(10-14)-oriented ilmenite-type MgSnO3 surface (#148)
functional: r²SCAN
surface energy σ: 1.31 J m⁻²

orthorhombic manganese aluminum germanide (Mn3Al2Ge) (#65), (100) facet
functional: r²SCAN
surface energy σ: 1.39 J m⁻²

(011)-oriented orthorhombic NaSCN surface (#62)
functional: r²SCAN
surface energy σ: 0.13 J m⁻²

(331)-oriented cubic Th-Au-In compound ThAu2In surface (#225)
functional: r²SCAN
remark: perhaps lowered by a distortion
surface energy σ: 1.03 J m⁻²

(110)-oriented tetragonal Sc-Ti-Co compound ScTi2Co3 surface (#123)
functional: r²SCAN
surface energy σ: 2.15 J m⁻²

(100)-oriented triclinic ordered AgI1.5Br0.5 surface (#2)
functional: r2SCAN+rVV10
surface energy σ: 0.25 J m⁻²

(10-10)-oriented hexagonal YInO3 surface (#185)
functional: r²SCAN
surface energy σ: 1.23 J m⁻²

(110)-oriented cubic BaF2 surface (#225)
functional: r²SCAN
surface energy σ: 0.46 J m⁻²
lab value: BaF2 (Fm-3m): surface energy 0.28 J/m² (single crystal, solid-vapour)

(10-12)-oriented hexagonal Th-Ni-Al compound ThNi2Al surface (#194), non-spin-polarized
functional: r²SCAN
surface energy σ: 1.55 J m⁻²

(20-21)-oriented hexagonal Th2NbB6C3 surface (#191)
functional: GGA-PBEsol
surface energy σ: 2.27 J m⁻²

Th3Bi2N2 (I4/mmm), (103) surface
functional: r²SCAN
surface energy σ: 0.88 J m⁻²

(011)-oriented triclinic U3O8(OH)2 surface (#2)
functional: r²SCAN
surface energy σ: 0.37 J m⁻²

(100)-oriented MgAl2O4 spinel surface (#227)
functional: r²SCAN
surface energy σ: 1.41 J m⁻²
lab value: MgAl2O4 (spinel, Fd-3m): mean surface energy 1.8 J/m² (surface enthalpy, derived indirectly, oxide melt solution calorimetry)

tetragonal silver gallium telluride (AgGaTe2) (#122), (102) facet
functional: r2SCAN+rVV10
surface energy σ: 0.43 J m⁻²

(100)-oriented A15 Cr3Si surface, non-spin-polarized
functional: GGA-PBEsol
surface energy σ: 3.21 J m⁻²

monoclinic zinc chromium fluoride (ZnCrF5) (#15), (110) facet
functional: r2SCAN+U
surface energy σ: 0.51 J m⁻²

(010)-oriented monoclinic KHS3 surface (#4)
functional: r2SCAN+rVV10
surface energy σ: 0.24 J m⁻²

(110)-oriented monoclinic ordered AgBTe1.5S0.5 surface (#5)
functional: r²SCAN
surface energy σ: 0.25 J m⁻²

(110)-oriented orthorhombic Zr-Cr compound ZrCr2 surface (#63)
functional: r²SCAN
surface energy σ: 2.01 J m⁻²

(10-10)-oriented 413 MAX phase AlTi4N3 surface
functional: r²SCAN
surface energy σ: 1.92 J m⁻²

cubic manganese iron gallium nitride (Mn6FeGaN2) (#225), (100) facet
functional: r²SCAN
surface energy σ: 1.32 J m⁻²

(120)-oriented orthorhombic Ni2GeP surface (#57), non-spin-polarized
functional: r²SCAN
surface energy σ: 1.32 J m⁻²

trigonal scandium aluminum fluoride (ScAl2F9) (#164), (01-11) facet
functional: r²SCAN
surface energy σ: 0.98 J m⁻²

(100)-oriented monoclinic Hg4SiS6 surface (#9)
functional: r²SCAN
surface energy σ: 0.25 J m⁻²